Computed values

gaseous SiF2(NEtMe), name: (ethylmethylamido)difluorosilicon | G0W0@ωB97X-D3(BJ)//ωB97X-D3(BJ) (remark: not checked against measurements) | binding energy of occupied level 1 (counted from the highest, with levels of like energy grouped) 8.5 eV | binding energy of occupied level 2 (counted from the highest, with levels of like energy grouped) 9.5 eV | binding energy of occupied level 3 (counted from the highest, with levels of like energy grouped) 10.3 eV | binding energy of occupied level 4 (counted from the highest, with levels of like energy grouped) 12.7 eV | binding energy of occupied level 5 (counted from the highest, with levels of like energy grouped) 13.2 eV | binding energy of occupied level 6 (counted from the highest, with levels of like energy grouped) 13.6 eV
aqueous-phase hydrolysis of the Si-O linkage by H3O⁺ in the SiF3-OSiH3 cluster representing SiO2, cluster-continuum, 1 added explicit waters, etchant at 1 M, addition–elimination via an adduct | r2SCAN-D4/SMD//B3LYP-D4 (remark: this method missed its lab check; with so few waters the barrier may be far off) | Gibbs energy barrier at 25 °C (largest rise from the reactants or any minimum reached first) 108.2 kJ/mol | log10 of the Eyring rate per bond in s⁻¹ (25 °C, 1 mol/L of etchant) -6.2
Al2Pt (space group No. 225), self-supporting film (orientation (110), thickness 0.63 nm), at 300 K, for charge transport in the [1-10] direction in a slab of 3 atomic planes | r2SCAN (remark: not checked against measurements) | ballistic conductance per width (Fermi level shifted by -0.2 eV) 5.31 G₀/nm | ballistic conductance per width (Fermi level shifted by -0.1 eV) 6.19 G₀/nm | ballistic conductance per width (Fermi level shifted by +0.1 eV) 5.24 G₀/nm | ballistic conductance per width (Fermi level shifted by +0.2 eV) 4.95 G₀/nm
amorphous In-Ga oxide (In:Ga = 3:1), O atom (bonded to 2 In and 1 Ga; 2.84 Å from the defect) at an O vacancy (charge 0; the missing O was bonded to 2 In and 2 Ga; nearest metals Ga at 1.7 Å, In at 2.3 Å, Ga at 2.4 Å, In at 2.5 Å and Ga at 3.5 Å) | HSE06 on r2SCAN geometries (remark: such values missed their lab check; a learned potential made the glass; the structure isn't a minimum in HSE06; it may ionize in a larger cell) | quadrupole coupling C_Q of ¹⁷O 5.88 MHz
initially clean Mo(100) surface with F at a coverage of 20.2 × 10¹⁴ cm⁻², recoil ejection of F from the surface, single trajectory, topmost F bonded to 1 surface Mo atom and given 6.081 eV of kinetic energy along the outward normal, 0.79 nm² supercell, T = 0 K | r2SCAN molecular dynamics | kinetic energy of the F along the normal (at 7.1 fs) 4.85 eV | kinetic energy of the F along the normal (at 15.41 fs) 3.16 eV | kinetic energy of the F along the normal (at 25.5 fs) 2.05 eV | kinetic energy of the F along the normal (at 37.41 fs) 1.42 eV | kinetic energy of the F along the normal (at 50.8 fs) 1.14 eV
CO_ad → C_ad + O_ad on Al/Co-terminated CoAl(110) | harmonic transition-state theory on rev-vdW-DF2 (remark: this method missed its lab check on barriers) | log10 of the backward rate constant in s⁻¹ (300 °C, per site at unit coverages) -1.4
theta-Al2O3, interstitial Zr diffusion, path: the lowest for long-range travel along one line, charge +2 | HSE06 (remark: a rival form or path lies close; not checked against measurements) | migration volume (positive if pressure raises the barrier) -2.3 Å³ | slope of the migration barrier with tensile biaxial strain in the (001) plane 206 meV/% | slope of the migration barrier with tensile strain under uniaxial stress along [100] 36 meV/%
gaseous AlBr3(NCMe), name: (acetonitrile)tribromoaluminium | G0W0@ωB97X-D3(BJ)//ωB97X-D3(BJ) (remark: not checked against measurements) | binding energy of occupied level 8 (counted from the highest, with levels of like energy grouped) 18.0 eV | binding energy of occupied level 9 (counted from the highest, with levels of like energy grouped) 19.6 eV | binding energy of occupied level 10 (counted from the highest, with levels of like energy grouped) 23.2 eV | binding energy of occupied level 11 (counted from the highest, with levels of like energy grouped) 26.9 eV | binding energy of occupied level 12 (counted from the highest, with levels of like energy grouped) 31.3 eV
oxygen vacancy in amorphous Ga–Zn–O (Ga:Zn = 5:1), 174-atom supercell, sample 4 | HSE06 (remark: a learned potential made the glass; not checked against measurements; corrected for the glass's own relaxation) | long-range migration barrier from the deepest site (charge +2) 1.59 eV
Al (space group No. 225), suspended 2.41 nm diameter [111]-oriented nanowire, 199 atoms per unit cell | RPBE on rescaled r2SCAN geometries (remark: this method missed its lab check on elements' work functions) | work function 4.01 eV
dimer-reconstructed Si(100)-(2×1) surface with each dimer atom capped by one F, etch step F(g) → F (on the site's own Si), with the surface's Ge-Si (the named bond) parted (the first reaction of F• near the Si-Ge back bond of (*Ge)2(*SiF)SiF; Ge in place of two of the site's Si neighbours), simulation cell with a 1.18 nm² cross-section parallel to the surface | RPBE//r2SCAN+rVV10 (remark: not checked against measurements; its electronic state is in doubt) | reaction energy (from the separated reactants to the product) -3.54 eV
Zn3MgSe4 (space group No. 215), Bi_Mg center, atomically ordered alloy | HSE06 (remark: this charge state isn't settled) | distance from the Bi atom to its nearest neighbour, Se (charge +2) 2.72 Å | displacement of the Bi atom from the lattice site (charge +2) 0.01 Å
reaction SiH3CH3* → SiH2CH3* + H* on Si-terminated PtSi(011) (axes b < a < c) precovered with 3.8 CH2CHCH2 per nm², 1.58 nm² of surface per periodic cell | optB88-vdW//rev-vdW-DF2 (remark: not checked against measurements) | reaction energy (each species adsorbed separately) -0.63 eV
hexagonal La2O3, Zr_La–Hf_La, charge +1, spin 1/2, about Cs symmetry, nucleus: Zr with 5 O at 2.05 to 2.16 Å, part of the defect and with the most spin | r2SCAN on HSE06 geometries (remark: this charge is never the stable one) | net spin on the atom (in its Voronoi cell) 0.172 electrons
the reaction Ru(tmm)(CO)3* → Ru(CO)3* + tmm* on Al-terminated RuAl(100) precovered with 16.1 H per nm², 1.61 nm² cell, tmm: trimethylenemethane | optB88-vdW//rev-vdW-DF2 (remark: the same calculation in rev-vdW-DF2 missed its lab check on clean surfaces' barriers; DFT didn't follow the whole path; the clean surface's value is doubtful; it binds differently on the clean surface; the top lies below the separated reactants or products) | energy of the transition state less that on the clean surface, both relative to the gas -0.87 eV
BN (space group F-43m), Mg on B's site next to a vacancy of N, charge -1, spin 1/2, about Cs symmetry | HSE06 | net spin on all the B atoms 0.78 electrons | net spin on all the Mg atoms 0.08 electrons | net spin on all the N atoms 0.14 electrons
zinc blende GaN with Mg on 25% of the cation sites and W on 8.33% of the cation sites, stress-free, one quasi-random Ga32Mg12W4N48 cell | r2SCAN+rVV10 | effective coordination number of Ga 3.8 | mean bond length of Ga 1.947 Å | effective coordination number of Mg 3.8 | mean bond length of Mg 2.047 Å | effective coordination number of W 4.0 | mean bond length of W 1.871 Å
low-cristobalite SiO2 (101) facet terminated by single silanols at 4.9/nm², O atom (in H5O3Si2; bonded to O and Si; accepting an H bond from O) of the adsorbed product of the step O-SiH2(SiH3)* + O3 → O-SiH(SiH3)(OOOH)* (earlier: Si3H8 binds at O-H and loses SiH3 as SiH4), surface coverage 0.61 nm⁻² | r2SCAN on r2SCAN+rVV10 geometries (remark: the product may have lower forms; less sure, as electrons probably drifted into a level that the hole pulls down) | Bader charge of O (with the core hole, counting its charge) -0.50 e | adsorbate's gain of Bader electrons with the core hole (which overstates the charge transfer) 0.11
amorphous-phase Ga2O3, O atom (bonded to 3 Ga; 2.66 Å from the defect) at an O vacancy holding one H (charge -1; as H on metal; the missing O was bonded to 3 Ga; nearest metals Ga at 1.9 Å, Ga at 2.0 Å, Ga at 2.2 Å, Ga at 3.0 Å and Ga at 3.2 Å) | HSE06 on r2SCAN geometries (remark: such values missed their lab check; a learned potential made the glass; metals trap two of the electrons) | quadrupole coupling C_Q of ¹⁷O 6.55 MHz
beta-SiC, Pt_Si center, net magnetization 1 μB (q = +1), 2 μB (q = 0) | HISS (remark: the spin is unsure; the carrier changes its orbital on the way; such barriers missed their lab check, and real ones can be far lower) | Marcus capture barrier (electron capture at charge +1) 0.86 eV | Marcus capture barrier (hole capture at charge 0) 0.95 eV
the reaction CH3CH2OH* → CH3CHOH* + H* on Ru(0001) precovered with 3.1 Me-amd per nm², 1.59 nm² cell, Me-amd: N,N'-dimethylacetamidinate | rev-vdW-DF2 (remark: this method missed its lab check on clean surfaces' barriers) | activation barrier from the adsorbed reactant 1.06 eV | reverse activation barrier from the separately adsorbed products 0.70 eV | energy of the transition state relative to the gas-phase reactant 0.61 eV
H-doped rutile GeO2 (P42/mnm) with 1.04% of the O sites substituted (7.5×10²⁰ cm⁻³), neutral dopants in a periodic supercell, undoped r2SCAN lattice parameters | r2SCAN (remark: not checked against measurements) | mean linear lattice strain if the cell were freed 0.199 % | lattice strain along c if the cell were freed 0.168 % | lattice strain perpendicular to c if the cell were freed 0.214 % | linear lattice strain per dopant density 2.66 Å³ | computed change in the band gap from the dopants' lattice strain alone -0.079 eV
the aqueous cleavage of the Si-O bond of SiF3-OAl(OH)3⁻ (a cluster model of a silicate of Al) by water, 3 further explicit waters, in pure water, associative path | PBE0-D3(BJ)/SMD//B3LYP-D4 (remark: this method missed its lab check; includes the metal's uptake of water; the metal may hold too few waters; forms with a further bridge, which can be much lower, were left out) | Gibbs energy of the reactant complex relative to the separated reactants (25 °C) 3.6 kJ/mol | Gibbs energy of the first transition state relative to the separated reactants (Si-O forms, 25 °C) 21.0 kJ/mol | Gibbs energy of the first intermediate relative to the separated reactants (adduct, 25 °C) 11.8 kJ/mol | Gibbs energy of the second transition state relative to the separated reactants (H transfer, 25 °C) 24.6 kJ/mol | Gibbs energy of the second intermediate relative to the separated reactants (adduct, 25 °C) 5.8 kJ/mol | Gibbs energy of the third transition state relative to the separated reactants (H transfer, 25 °C) 13.4 kJ/mol
monoclinic ZrO2 (space group No. 14), Co_Zr center, charge -1, spin 2, about C1 symmetry, nucleus: O with 1 Co at 1.95 Å and 2 Zr at 2.08 to 2.14 Å, 1.95 Å from the atom with the most spin | DD-PBE0 on HSE06 geometries | isotropic ¹⁷O hyperfine coupling a -17.1 MHz | axial ¹⁷O hyperfine coupling b (A∥ = a + 2b) 3.73 MHz | quadrupole coupling eQVzz/h of ¹⁷O -2.72 MHz | net spin on the atom (in its Voronoi cell) 0.167 electrons